cubic gallium arsenide, H–S complex (Hᵢ–S(As)), charge +1, spin 1/2, about C3v symmetry, nucleus: S with 1 H at 1.60 Å and 3 Ga at 2.45 Å, part of the defect and with the most spin | HSE (remark: this charge is never the stable one; the isotropic part lacks core polarization) | smallest-magnitude principal value of the ³³S hyperfine tensor: 52.3 MHz | sulfur-33 hyperfine interaction principal value of second-largest magnitude: 52.3 MHz | ³³S A-tensor eigenvalue with the largest absolute value: 151 MHz
cubic carbon (Fd-3m, #227), S–N complex (S(C)–N(C)), charge +2, spin 1/2, about C3v symmetry, nucleus: S with 3 C at 1.68 Å and 1 N at 1.98 Å, part of the defect, 1.98 Å from the atom with the most spin | HSE (remark: the isotropic part lacks core polarization) | smallest-magnitude principal value of the ³³S hyperfine tensor: 200 MHz | sulfur-33 hyperfine interaction principal value of second-largest magnitude: 200 MHz | ³³S A-tensor eigenvalue with the largest absolute value: 329 MHz
alpha-quartz silica (P3₂21, #154), S–Mg complex (S(O)–Mg(Si)), charge +1, spin 1/2, about C1 symmetry, nucleus: S with 1 O at 1.59 Å and 1 Si at 2.32 Å, part of the defect and with the most spin | HSE (remark: this charge is never the stable one; the isotropic part lacks core polarization) | smallest-magnitude principal value of the ³³S hyperfine tensor: -21.0 MHz | sulfur-33 hyperfine interaction principal value of second-largest magnitude: -26.2 MHz | ³³S A-tensor eigenvalue with the largest absolute value: 207 MHz